Simulation summary

Crystal & Symmetry & Case & Functional & Bulk modulus B [GPa] \\
\hline
MnAgGa2 & P4/mmm & - & MACE-MPA-0 (machine-learned potential) & 84 \\
ZnMg3O4 & Cmmm & at the lattice parameters of Mg3MnO4 & HSE06 & 150 \\
PdPtCu4Zn6 & I4/mmm & - & PBEsol & 150 \\
Ba4SbAsBr2 & I-4m2 & - & r2SCAN & 26 \\